First-principles data

Within r2SCAN meta-GGA, K1 Mn5 S8 in P-1, no. 2 is found to have a formation energy relative to the convex hull of 15 meV per atom, a cohesive energy of the solid of 3.89 eV per atom and a crystal density of 3.45 g cm⁻³.